First-principles data

r²SCAN, of the electrons alone, at long wavelengths predicts that AlLa$_{3}$O$_{6}$ (Cmc2$_{1}$) has an optical birefringence of 0.016 and a refraction index of 1.976.
HSE06 hybrid DFT gives Cd2Ta2O7 (Fd-3m) a computed smallest valence-to-conduction band separation at the same k-point of 4.11 eV, a density ρ of 8.27 g/cc and an energy relative to competing phases of -24 meV atom⁻¹.
HSE06 hybrid DFT predicts that NbScSr$_{2}$O$_{6}$ (P2$_{1}$/c) has a computed band gap of 4.6 eV.
r2SCAN meta-GGA gives CaMg$_{3}$C$_{4}$O$_{12}$ (R$\bar{3}$) a computed band gap of 5.8 eV.